Calculated properties

the first intermediate in the aqueous cleavage of the Ti-O bond of Ti(OH)3-OSi(OH)3 (a cluster model of a silicate of Ti) by HF2⁻, 3 further explicit waters, etchant at 1 mol/L, a path on which the metal first binds the new group; at this point: with the bond whole and a new group other than water on the metal | ωB97M-V/SMD//B3LYP-D4 | Ti-O Wiberg bond order (bond to the leaving group): 0.76 | intrinsic atomic orbital charge on the central Ti: 1.46 e | intrinsic atomic orbital charge on the leaving O: -0.96 e | Ti-F Wiberg bond order (new bond): 0.64
zinc-blende AlSb, point defect N(Sb) | DD-RSH-CAM | zero phonon line (hole capture at charge -1): 1.26 eV
the aqueous equilibrium [Al(H2O)6]³⁺ + C4H5NO4²⁻ ⇌ [Al(C4H5NO4)(H2O)3]⁺ + 3 H2O, ligand, in any protonation state: iminodiacetate | ωB97M-V/C-PCM//B3LYP-D4 with no outer waters (remark: the same calculation in ωB97M-V/SMD missed its lab check) | log10 of the binding constant at 25 °C: 44.7
amorphous indium gallium zinc oxide with an atomic ratio of In:Ga:Zn = 3:1:1, Ga atom (bonded to 5 O; to 4 O without the defect; 3.27 Å from the defect) at an O vacancy holding one H (charge -1; as H on metal; the missing O was bonded to 2 In and 1 Zn; nearest metals Ga at 1.1 Å, Zn at 1.8 Å, Zn at 2.0 Å, In at 3.3 Å and Zn at 3.4 Å) | HSE06 on r2SCAN geometries (remark: such values missed their lab check; a learned potential made the glass; it may ionize in a larger cell; metals trap two of the electrons, and in HSE06 such forms are almost never as stable as charge +1) | quadrupole coupling C_Q of ⁷¹Ga: 25.5 MHz
clean (0001) facet of Ru, inhibitor layer of CF3COOH (bound by CF3COOH → C2O2F3* + ½ H2), slab cell with a surface area of 1.57 nm² | RPBE//r2SCAN+rVV10 (remark: r2SCAN+rVV10 missed its lab check on layers' densities and losses) | reaction energy per added molecule (from 4.4 to 5.1 per nm²): 0.12 eV | reaction energy per added molecule (from 5.1 to 5.7 per nm²): 1.48 eV | reaction energy per added molecule (from 5.7 to 6.3 per nm²): 2.24 eV | reaction energy per added molecule (from 6.3 to 7 per nm²): 5.05 eV
amorphous InGaZnO4 quenched at 270 K/ps, In atom (with a share of the trapped electrons; neighbours O at 2.12, 2.19, 2.27, 2.34 and 2.37 Å; nearest metal Ga at 2.76 Å; 2.04 Å from the defect) at an O vacancy (charge 0; the missing O was bonded to 2 In and 1 Ga; nearest metals Ga at 1.1 Å, In at 2.0 Å, In at 3.0 Å, Zn at 3.2 Å and In at 3.6 Å) | LAK on r2SCAN geometries (remark: such values missed their lab check, which had only other elements; a learned potential made the glass; includes a lasting rearrangement of the glass) | quadrupole coupling C_Q of ¹¹⁵In: 280 MHz | field-gradient asymmetry η: 0.42
non-crystalline HfO2 with 6.7 surface OH groups per square nanometer, reaction C3H9OSi* + H* → C3H10OSi at a full inhibitor layer of (dimethylamino)trimethylsilane (bound by SiMe3(NMe2) + H* → SiC3H9* + C2H7N; 2.5 per nm²), slab cell with a surface area of 1.19 nm² | r2SCAN+rVV10 (remark: one patch of a glass that a learned potential made) | Bader charge of the reacting Hf atom at the transition state: 2.73 e | Bader charge of the reacting H atom at the transition state: 0.64 e
clean (111) facet of Cu, (cyclopentadienyl)tris(dimethylamido)hafnium adsorbed on a full inhibitor layer of butanethiol (bound by BuSH → C4H9S* + ½ H2; 6.1 per nm²), slab cell with a surface area of 1.48 nm² | r2SCAN+rVV10 | shortest distance from the molecule's C to an inhibitor's H: 2.76 Å | height of the precursor's Hf above the undisturbed layer's top heavy atom: 4.5 Å | net Bader charge of the adsorbed molecule: 0.01 e
SiH4* dissociation to SiH3* and H* on N(CH3)2-precovered (3.7 nm⁻²), Si-terminated C54-TiSi2(111), lateral cell area: 1.36 nm² | harmonic transition-state theory on r2SCAN+rVV10//rev-vdW-DF2 (remark: the same calculation in rev-vdW-DF2 missed its lab check on clean surfaces' barriers; the barrier may be far too high, as the top wasn't joined to the reactant; no saddle, as the path falls straight to the products) | log10 of the backward rate constant in s⁻¹ (300 °C, per site at unit coverages): 5.9 | log10 of the reaction probability per collision from the gas (300 °C, if the layer doesn't block it): -4.9
α-cristobalite SiO2(101) with 4.9 NH2 per nm², band of the antisymmetric N-H stretch of weakly hydrogen-bonded NH2 bonded to Si (one mode per cell) at the reacting site before the step N-H* + SiMe3(NMe2) → N-SiMe3* + HNMe2, 1.6 nm² cell | rev-vdW-DF2 (remark: one of several forms of this termination) | mean length of the stretching bonds: 1.019 Å
aqueous oxidation of the Si-Si bond of SiH-Si under the dimer of a nine-atom cage cut from Si(100) and capped with H (a cluster model of silicon) by HO2⁻, with 3 more explicit water molecules and 1 mol dm⁻³ etchant, oxidation in more than one step, not the most favourable route found | ωB97M-V/SMD//B3LYP-D4 (remark: this method missed its lab check) | Gibbs energy barrier at 25 °C (largest rise from the reactants or any minimum reached first): 46.1 kJ/mol
C49 HfSi2 (Cmcm, #63), J ∥ [001] on (110), single crystal, Fuchs-Sondheimer-type diffuse surfaces with p = 0 | r2SCAN + a Boltzmann size-effect model (remark: not checked against measurements; its bulk resistivity comes from a calculation that missed its lab check) | thin-film resistivity at 295 K (5 nm thick): 28.3 μΩ cm | thin-film resistivity at 295 K (10 nm thick): 20.6 μΩ cm | thin-film resistivity at 295 K (20 nm thick): 16.2 μΩ cm
silicon dangling bond with two O back-bonds and one Si back-bond near the SiO2/Si(001) interface (model no. 2), a-SiO2 side of interface 1, d = 0.9 Å | DFT-HSE06 (remark: one site in one model; one charge is only metastable; a nearby site is lower; a lower state of another sort isn't counted; this method missed its lab check) | transition level above valence band of Si (0/-1): 1.31 eV | transition level below conduction band of Si (0/-1): -0.19 eV | transition level above valence band of amorphous SiO2 (0/-1): 5.08 eV | transition level below conduction band of amorphous SiO2 (0/-1): 2.40 eV
asymmetric 26.5° grain boundary (7 -12 4)/(-13 -6 2) (Σ19) in fcc Ir | PBEsol + Landauer transport (remark: the same calculation in r2SCAN missed its lab check) | specific resistance: 0.596 fΩ m² | mean electron reflection probability (incident from the (7 -12 4) grain): 54.6 % | mean electron reflection probability (incident from the (-13 -6 2) grain): 55.2 % | Landauer conductance per area: 0.9207 ×10¹⁵ S/m²
O-vacancy defect in an a-In-Zn-O film composition of In:Zn = 2:1 (atomic), mean over 5 sites with 4 In around the O site, Fermi level at the conduction band minimum, against ½O2 | DFT-HSE06 (remark: a learned potential made the glass; not checked against measurements) | formation energy (charge +2): 1.91 eV
diamond cubic Si, B(Si)-V(Si) pair, net magnetization 1 μB (q = 0), 2 μB (q = -1) | r2SCAN + one-dimensional multiphonon theory with HSE06 coupling (remark: the spin is unsure; the carrier changes its orbital on the way; from an extrapolated curve; other routes probably dominate; such values missed their lab check badly, and real capture can be far faster) | direct multiphonon capture cross-section at 300 K (hole capture at charge -1): 6.2e-18 cm²
AlRh (Pm-3m, #221), (110) APB, fault vector 1/2[1-11], laterally relaxed away from the ideal geometry, at 2% biaxial compression in the fault plane | LDA on r2SCAN geometries (remark: the same calculation in r2SCAN missed its lab check) | fault energy: 645 mJ/m²
perovskite-phase SrHfO3 with La occupying 1 of the Sr sites and N occupying 1 of the O sites in 8 formula units, cell relaxed to zero stress, most favorable configuration found, in space group Pm | HSE06 on r2SCAN+rVV10 geometries (remark: not checked against measurements) | calculated band gap: 4.60 eV
amorphous indium gallium zinc oxide with an atomic ratio of In:Ga:Zn = 1:3:2, Ga atom (bonded to 4 O; 3.31 Å from the defect) at an O vacancy holding one H (charge -1; as H on metal; the missing O was bonded to 2 In and 1 Ga; nearest metals In at 1.4 Å, In at 1.8 Å, Ga at 2.3 Å, Zn at 3.4 Å and Zn at 3.4 Å) | HSE06 on r2SCAN geometries (remark: such values missed their lab check; a learned potential made the glass; metals trap two of the electrons, and in HSE06 such forms are almost never as stable as charge +1) | quadrupole coupling C_Q of ⁷¹Ga: 18.2 MHz
Li single atom + V_S(top) + V_S(bottom), nearest pair, in free-standing 1T-HfS2 monolayer | rev-vdW-DF2 on r2SCAN+rVV10 geometries (remark: not checked against measurements) | barrier to pass through the sheet from where it lands: 1.86 eV
amorphous Si3N4 with 4.3×10¹⁴ cm⁻² NH2 and 4.3×10¹⁴ cm⁻² NH, reaction N-H* + Hf(NMe2)4 → N-Hf(NMe2)3* + HNMe2 (Hf(NMe2)4 = tetrakis(dimethylamido)hafnium) at a full inhibitor layer of 2,2,6,6-tetramethyl-3,5-heptanedione (enol) (bound by Hthd + NH2* → C11H19O2* + NH3; 1.7 per nm²), 1.16 nm² periodic slab, gas held at 10 Pa | transition-state theory on r2SCAN+rVV10 (remark: not checked against measurements; from a constrained structure, not a true saddle; its edge-sharing tetrahedra may be unusually reactive; one patch of a glass that a learned potential made; the slab has a lower form; with estimated vibrations) | Arrhenius activation energy of the reaction from the adsorbed state (250 °C): 6.08 eV | log10 of the prefactor of the reaction from the adsorbed state in s⁻¹ (250 °C): 8.6 | log10 of the rate constant of the reaction from the adsorbed state in s⁻¹ (250 °C): -50.0 | log10 of the reaction probability per collision (250 °C): -63.5
glassy Hf2Si2O5N2, reaction Si-N + HF → Si-F + H-N of one molecule with one Si-N bond, at one 1.68 Å bond picked as typical, with the attacked Si bonded to 3 O and 1 N, and the leaving N to 2 Si and 1 Hf at angles of 117° and 121° to the bond, in the product | r2SCAN+rVV10 (remark: a learned potential made the glass; other bonds change too; the molecule splits at another bond first) | Bader charge of the attacked Si: 3.25 e | Bader charge of the leaving N: -1.74 e | Bader charge of the molecule's F: -0.85 e | Bader charge of the transferred H: 0.42 e
GaSb (F-43m, #216), substitutional Tl on the Ga site at the (111) intrinsic stacking fault, net charge 0 e | DFT-r2SCAN | Bader charge of Tl (on the site nearest the fault plane): 0.12 e | distance from Tl to its nearest atom (on the site nearest the fault plane): 2.832 Å | Bader charge of Tl (far from the fault): 0.11 e | distance from Tl to its nearest atom (far from the fault): 2.824 Å | relaxation volume (far from the fault): 14.9 Å³
NH3* → NH2* + H* on Mo(110) precovered with 8.9 Cl/nm², lateral cell area: 1.12 nm² | harmonic transition-state theory on optB88-vdW//rev-vdW-DF2 (remark: the same calculation in rev-vdW-DF2 missed its lab check on clean surfaces' barriers; the barrier may be too high, as the path starts above the reactants' lowest state) | log10 of the reaction probability per collision from the gas (300 °C, if the layer doesn't block it): -11.3
clean (110) facet of W, reaction [C6H13S]* + Hf(NMe2)4 → NMe2* + [C6H13S]Hf(NMe2)3 (Hf(NMe2)4 = tetrakis(dimethylamido)hafnium) at a full inhibitor layer of hexanethiol (bound by HexSH → C6H13S* + ½ H2; 6.1 per nm²), less one molecule per cell,, 1.48 nm² periodic slab, gas held at 10 Pa | transition-state theory on optB88-vdW//r2SCAN+rVV10 (remark: not checked against measurements; from a constrained structure, not a true saddle; the final products' energy is unknown; the reference layer relaxed to a lower form; with estimated vibrations) | log10 of the net rate per site in s⁻¹, ignoring competing reactions (150 °C): -79.2 | log10 of the net rate per site in s⁻¹, ignoring competing reactions (250 °C): -65.4 | log10 of the net rate per site in s⁻¹, ignoring competing reactions (350 °C): -55.9
amorphous indium gallium zinc oxide with an atomic ratio of In:Ga:Zn = 1:2:1, In atom (neighbours O at 2.07, 2.10, 2.19, 2.20 and 2.28 Å; nearest metal Ga at 2.96 Å; 4.21 Å from the defect) at an O vacancy (charge +1; the missing O was bonded to 2 Ga and 1 Zn; nearest metals Ga at 1.9 Å, Zn at 1.9 Å, Ga at 1.9 Å, Ga at 3.1 Å and Ga at 3.3 Å) | DFT-r2SCAN (remark: not checked against measurements; a learned potential made the glass; the structure isn't a minimum in HSE06; this method's Ga and In couplings were 30 to 70% too small in two measured radicals; the isotropic part lacks core polarization; this form is never the stable one in HSE06) | isotropic ¹¹⁵In hyperfine coupling: 21.8 MHz | principal ¹¹⁵In hyperfine value (smallest in size): 21.4 MHz | principal ¹¹⁵In hyperfine value (middle in size): 21.7 MHz | principal ¹¹⁵In hyperfine value (largest in size): 22.4 MHz
gas-phase dissociative ionization e⁻ + AlHMeCl → AlHCl + CH3⁺ + 2 e⁻ | B2GP-PLYP-D3(BJ)//ωB97X-D3(BJ) (remark: not checked against measurements) | thermochemical threshold energy at 0 K: 13.23 eV
adsorbate-free W(110) against non-crystalline Si3N4 with 4.3 NH2 and 4.3 NH per square nanometre, initial uptake of MoCl5 after the inhibitor CF3COOH (100 Pa; a layer with a one-molecule gap in each cell wherever it stays), 10 Pa precursor partial pressure | transition-state theory on optB88-vdW//r2SCAN+rVV10 (no better than guessing on published processes) (remark: r2SCAN+rVV10 missed its lab check on sticking probabilities; first steps on ideal surfaces, not a film's selectivity; one patch of a glass that a learned potential made; the slab has a lower form; this approach missed its lab check on selectivity; uptake on Si3N4 is rough; uptake on W(110) is rough) | log10 of the uptake rate on W(110) over that on Si3N4 (250 °C): 5.7 | log10 of the uptake rate on W(110) over that on Si3N4 (400 °C): 5.5
amorphous In-Zn-O with In:Zn = 5:1, In atom (neighbours O at 2.03, 2.15, 2.16, 2.31 and 2.36 Å; H at 1.82 Å; nearest metal Zn at 2.98 Å; 1.82 Å from the defect) at interstitial H (charge -1; as H on metal; nearest metals In at 1.8 Å, In at 2.6 Å, In at 2.7 Å, In at 3.0 Å and In at 3.1 Å) | HSE06 on r2SCAN geometries (remark: such values missed their lab check, which had only other elements; a learned potential made the glass; usually not the lowest form at this charge) | quadrupole coupling C_Q of ¹¹⁵In: 228 MHz | field-gradient asymmetry η: 0.61
glassy La2Si2O7, reaction La-O + HF → La-F + H-O of one molecule with one La-O bond, mean of representative bonds, n = 3 | r2SCAN+rVV10 (remark: this method missed its lab check on reaction energies; a learned potential made the glass; the search is unsure in glasses with a metal; many such bonds gave no path) | reaction energy (from the free gas and the empty glass, negative if favourable): -0.76 eV
In_Co in CoAl(110) (Al/Co-terminated, site depth 4.1 Å) | RPBE on rescaled rev-vdW-DF2 geometries (remark: the same calculation in rev-vdW-DF2 missed its lab check on pure metals) | substitution energy (In taken from gaseous InH3 minus 3/2 H2, Co returned to ferromagnetic solid Co): 1.83 eV
MoSi2(10-11) surface reaction MoOCl4* → MoCl4* + O* (hexagonal crystal structure, Si-terminated slab) | optB88-vdW//rev-vdW-DF2 (remark: the same calculation in rev-vdW-DF2 missed its lab check; it probably has a faster way to split; only an estimate, as no saddle converged; further bonds break past the saddle) | activation barrier from the adsorbed reactant: 0.69 eV | energy of the transition state relative to the gas-phase reactant: -2.58 eV